First-principles data

At the LDA + Landauer transport level, Ni solute at the fcc Rh Σ3 (112)[1-10] STGB (occupying Rh lattice sites, 2.83 solutes per nm²) (remark: the same calculation in r2SCAN missed its lab check on pure metals' clean boundaries; the functionals differ widely on the added resistance; what a magnetic solute adds depends strongly on the functional; the functionals differ on the solute's moment; may not be converged; its magnetic state is unsure) shows a solute contribution to the specific grain boundary resistance of 0.026 fΩ m², a resistance–area product (RA) of 0.410 fΩ m², an average probability of electron reflection of 48.6 % and an area-normalized Landauer conductance of 1.185 ×10¹⁵ S/m².
According to LAK + Landauer transport, F at the Σ3 (111)[1-10] STGB in bcc W (interstitial solute, areal density 5.75 nm⁻²) (remark: the same calculation in r2SCAN missed its lab check on pure metals' clean boundaries; the solute changed the boundary's structure; may not be converged) has a solute contribution to the specific grain boundary resistance of 0.29 fΩ m², a resistance–area product (RA) of 1.97 fΩ m², an average probability of electron reflection of 59.2 % and an area-normalized Landauer conductance of 0.3007 ×10¹⁵ S/m².
At the LAK + Landauer transport level, Sn at the (11-22)[1-100] symmetric tilt grain boundary in hcp Ru (occupying Ru lattice sites, 4.23 solutes per nm²) (remark: the same calculation in r2SCAN missed its lab check on pure metals' clean boundaries; may not be converged) shows a solute contribution to the specific grain boundary resistance of 0.29 fΩ m², a resistance–area product (RA) of 0.684 fΩ m², an average probability of electron reflection of 53.5 % and an area-normalized Landauer conductance of 0.7827 ×10¹⁵ S/m².
According to LDA + Landauer transport, cobalt at the symmetric [-111] tilt boundary Σ7 (321) of fcc copper (occupying Cu lattice sites, 1.05 solutes per nm²) (remark: the same calculation in r2SCAN missed its lab check on pure metals' clean boundaries; the solute hardly binds there; the solute's site lies off the boundary plane; the functionals differ widely on the added resistance; what a magnetic solute adds depends strongly on the functional; may not be converged) has a solute contribution to the specific grain boundary resistance of 0.098 fΩ m², a resistance–area product (RA) of 0.250 fΩ m², an average probability of electron reflection of 22.2 % and an area-normalized Landauer conductance of 0.8916 ×10¹⁵ S/m².
At the LAK + Landauer transport level, Cu on the Si site at the (011) twin boundary in MnP-type NiSi (1.51 solute atoms/nm²) (remark: the same calculation in r2SCAN missed its lab check on pure metals' clean boundaries; the solute hardly binds there; the solute's site lies off the boundary plane; may not be converged) shows a solute contribution to the specific grain boundary resistance of 0.21 fΩ m², a resistance–area product (RA) of 2.10 fΩ m², an average probability of electron reflection of 54.0 % and an area-normalized Landauer conductance of 0.2574 ×10¹⁵ S/m².
According to PBEsol + Landauer transport, Sn_Ni substitution at the Σ3 (111)[1-10] STGB in CsCl-type NiAl (3.52 solute atoms/nm²) (remark: the same calculation in r2SCAN missed its lab check on pure metals' clean boundaries; may not be converged) has a solute contribution to the specific grain boundary resistance of 0.4 fΩ m², a resistance–area product (RA) of 1.08 fΩ m², an average probability of electron reflection of 53.9 % and an area-normalized Landauer conductance of 0.4996 ×10¹⁵ S/m².
According to PBEsol with spin–orbit coupling + Landauer transport, Ti at the Σ9 (221)[1-10] symmetric tilt grain boundary in fcc Ir (substituting for Ir, 4.51 solute atoms per nm²) (remark: the same calculation in r2SCAN missed its lab check on pure metals' clean boundaries; may not be converged) has a solute contribution to the specific grain boundary resistance of 0.282 fΩ m², a resistance–area product (RA) of 0.954 fΩ m², an average probability of electron reflection of 64.1 % and an area-normalized Landauer conductance of 0.6721 ×10¹⁵ S/m².
According to r2SCAN + Landauer transport, Ru substituting for Si at the (131) twin boundary in C54 TiSi2 (2.74 solute atoms per nm², with a the shortest axis and c the longest) (remark: this method missed its lab check on pure metals' clean boundaries; the solute changed the boundary's structure; may not be converged) has a solute contribution to the specific grain boundary resistance of 0.080 fΩ m², a resistance–area product (RA) of 2.03 fΩ m², an average probability of electron reflection of 55.8 % and an area-normalized Landauer conductance of 0.2757 ×10¹⁵ S/m².
At the r2SCAN + Landauer transport level, Ru at the Sc site of the Σ11 (113) symmetric tilt grain boundary about [1-10] in L1₂ Al3Sc (1.81 solute atoms/nm²) (remark: this method missed its lab check on pure metals' clean boundaries; may not be converged) shows a solute contribution to the specific grain boundary resistance of 0.27 fΩ m², a resistance–area product (RA) of 2.01 fΩ m², an average probability of electron reflection of 53.5 % and an area-normalized Landauer conductance of 0.2661 ×10¹⁵ S/m².
At the LAK + Landauer transport level, Mg at the Σ3 (110) twist grain boundary in bcc Mo (substituting for Mo, 4.75 solute atoms per nm²) (remark: the same calculation in r2SCAN missed its lab check on pure metals' clean boundaries; the solute hardly binds there; the solute's site lies off the boundary plane; may not be converged) shows a solute contribution to the specific grain boundary resistance of 0.486 fΩ m², a resistance–area product (RA) of 1.28 fΩ m², an average probability of electron reflection of 58.7 % and an area-normalized Landauer conductance of 0.4595 ×10¹⁵ S/m².
According to r2SCAN + Landauer transport, P_Co at the Σ3 (112)[1-10] STGB in fluorite-type CoSi2 (0.96 solute atoms/nm²) (remark: this method missed its lab check on pure metals' clean boundaries; may not be converged) has a solute contribution to the specific grain boundary resistance of -0.32 fΩ m², a resistance–area product (RA) of 1.38 fΩ m², an average probability of electron reflection of 52.9 % and an area-normalized Landauer conductance of 0.3823 ×10¹⁵ S/m².